Within r2SCAN+rVV10, a sheet of AsSe2 (C2/m) (3 layers) is found to have an electron affinity (EA) of 4.34 eV.
Within r2SCAN+D4, a (11-20)-oriented In5N3As2 surface (No. 166) (3.5 Å thick film) is found to have an electron affinity (EA) of 4.50 eV.
The (11-20) surface of Mg2Pb3S4Se (R-3m) (8.0 Å film) was studied in optPBE-vdW (remark: doubtful: the cells may differ in a second way, such as a distortion that only some of them made, so their differences needn't come from the stated change), where its electron affinity (EA) equals 3.42 eV.
Within hybrid DFT (HSE06), a (11-20) film of rubidium scandium sulfide (RbScS2) (ca. 10 Å thick, outermost rubidium exchanged for potassium) is found to have an electron affinity (EA) of 2.26 eV.
The (110) surface plane of lanthanum copper oxide (La3CuO6) (No. 10) (9.5 Å thick film) was studied in DFT-LDA, where its electron affinity (EA) equals 4.72 eV.
Within HSE06@PBE, the (110) surface plane of Rb2SiF6 (rubidium fluosilicate) (No. 225) (5.9 Å thick film) is found to have an electron affinity (EA) of 1.16 eV.
Within DFT (PBEsol), the (001) surface plane of BeP2 (beryllium diphosphide) (No. 15) (11.2 Å thick film) is found to have an electron affinity (EA) of 3.89 eV.
The (110) surface plane of potassium sodium phosphide (KNa2P) (No. 225) (5.1 Å thick film) was studied in DFT (r2SCAN), where its electron affinity (EA) equals 1.87 eV.